gas-phase reaction CH3N(CH3)CHO → CH3N(CH3)CO + H by CCSD(T)//PBE0-D3(BJ) (remark: not checked against measurements) => reaction enthalpy at 298 K 394.2 kJ/mol
gas-phase reaction Rh(thd)(CO)2 + H2 → RhH(CO)2 + Hthd, thd: 2,2,6,6-tetramethyl-3,5-heptanedionato by CCSD(T)//PBE0-D3(BJ) (remark: not checked against measurements) => reaction enthalpy at 298 K 159.5 kJ/mol